First-principles data

According to transition-state theory on ωB97M-V//r²SCAN+rVV10, tricarbonyl(trimethylenemethane)ruthenium adsorbed on a full inhibitor layer of aniline (bound by aniline → aniline*; 3.3 per nm²), less one molecule per cell, on amorphous HfO2 with 6.7 F per nm² (1.19 nm² cell, gas at 10 Pa) (remark: not checked against measurements; one patch of a glass that a learned potential made; the slab has a lower form; with estimated vibrations) has a log₁₀ of the equilibrium fractional surface coverage of the undissociated molecule at 250 °C, reactions excluded of -7.2.